{"formula": "a-InGaZnO4 (cooling rate 3 K/ps)", "case": "O atom (bonded to 1 In, 1 Ga and 2 Zn; 2.47 Å from the defect) at interstitial H (charge -1; as a hydroxyl; nearest metals In at 2.5 Å, Zn at 2.6 Å, In at 2.6 Å, Ga at 2.8 Å and Zn at 2.8 Å)", "xc": "r2SCAN", "remark": "such values missed their lab check; a learned potential made the glass; it may ionize in a larger cell; metals trap two of the electrons, and in HSE06 such forms are almost never as stable as charge +1", "quadrupole coupling C_Q of ¹⁷O [MHz]": 3.23, "field-gradient asymmetry η": 0.64}
{"formula": "amorphous phase of In-Ga-Zn-O with 3:1:2 cation stoichiometry", "case": "O atom (bonded to 1 Ga and 3 Zn at 1.83 to 2.11 Å), no defects, quench #7", "xc": "r2SCAN", "remark": "such values missed their lab check; a learned potential made the glass", "quadrupole coupling C_Q of ¹⁷O [MHz]": 1.81, "field-gradient asymmetry η": 0.84}
{"formula": "amorphous phase of In-Ga-Zn-O with 1:1:2 cation stoichiometry", "case": "O atom (bonded to 2 In and 1 Ga; 3.72 Å from the defect) at interstitial H (charge +1; as a hydroxyl; nearest metals Ga at 2.4 Å, Zn at 2.5 Å, Zn at 2.6 Å, Zn at 2.8 Å and Ga at 2.9 Å)", "xc": "r2SCAN", "remark": "such values missed their lab check; a learned potential made the glass; the sign means little, as η is near 1", "quadrupole coupling C_Q of ¹⁷O [MHz]": 4.06, "field-gradient asymmetry η": 1}
{"formula": "amorphous phase of In-Ga-Zn-O with 4:1:1 cation stoichiometry", "case": "O atom (of a hydroxyl; neighbours In at 2.16 Å (which has 6 O), Zn at 2.21 Å (5 O), In at 2.40 Å (5 O); H at 1.002 Å; 1.0 Å from the defect) at interstitial H (charge -1; as a hydroxyl; nearest metals In at 2.6 Å, In at 2.6 Å, Zn at 2.7 Å, In at 2.8 Å and In at 2.8 Å)", "xc": "r2SCAN", "remark": "such values missed their lab check; a learned potential made the glass; metals trap two of the electrons, and in HSE06 such forms are almost never as stable as charge +1", "quadrupole coupling C_Q of ¹⁷O [MHz]": -2.75, "field-gradient asymmetry η": 0.58}
{"formula": "amorphous In-Ga-Zn oxide (In:Ga:Zn = 1:3:2)", "case": "O atom (bonded to 2 Ga and 1 Zn; 3.91 Å from the defect) at an O vacancy holding one H (charge -1; as H on metal; the missing O was bonded to 1 Ga and 3 Zn; nearest metals Ga at 1.6 Å, Zn at 1.6 Å, Ga at 2.0 Å, Ga at 3.2 Å and Ga at 3.3 Å)", "xc": "HSE06 on r²SCAN geometries", "remark": "such values missed their lab check; a learned potential made the glass; it may ionize in a larger cell; metals trap two of the electrons, and in HSE06 such forms are almost never as stable as charge +1", "quadrupole coupling C_Q of ¹⁷O [MHz]": 6.12}
{"formula": "amorphous indium-zinc oxide (1:2 In:Zn)", "case": "O atom (bonded to 2 In and 1 Zn; 3.07 Å from the defect) at an O vacancy (charge 0; the missing O was bonded to 3 In and 1 Zn; nearest metals In at 1.2 Å, Zn at 2.1 Å, In at 2.3 Å, In at 3.1 Å and In at 3.2 Å)", "xc": "r2SCAN", "remark": "such values missed their lab check; a learned potential made the glass; the structure isn't a minimum in HSE06", "quadrupole coupling C_Q of ¹⁷O [MHz]": -3.43, "field-gradient asymmetry η": 0.64}
{"formula": "amorphous indium-gallium oxide (3:1 In:Ga)", "case": "O atom (bonded to 4 In; 3.11 Å from the defect) at an O vacancy holding one H (charge +1; as H on metal; the missing O was bonded to 4 In; nearest metals In at 2.1 Å, In at 2.2 Å, In at 2.3 Å, In at 3.0 Å and Ga at 3.3 Å)", "xc": "r2SCAN", "remark": "such values missed their lab check; a learned potential made the glass", "quadrupole coupling C_Q of ¹⁷O [MHz]": 1.80, "field-gradient asymmetry η": 0.53}
{"formula": "amorphous indium-zinc oxide (1:1 In:Zn)", "case": "O atom (bonded to 2 In and 2 Zn; 2.79 Å from the defect) at interstitial H (charge -1; as H on metal; nearest metals Zn at 1.6 Å, Zn at 1.8 Å, In at 2.6 Å, In at 2.8 Å and Zn at 3.2 Å)", "xc": "HSE06 on r²SCAN geometries", "remark": "such values missed their lab check; a learned potential made the glass; usually not the lowest form at this charge; includes a lasting rearrangement of the glass", "quadrupole coupling C_Q of ¹⁷O [MHz]": 2.90}